Computed values

Compound  Symmetry  Case  Theory  Remark  γ_surf [J/m2]
Ca₃Ag₈PdV₁₆O₄₈  P4, tetragonal  (001) slab  r²SCAN  may be polar  0.62
Lu₅Se₆S₂  P4₃32, cubic  (111) slab  r²SCAN  -  0.60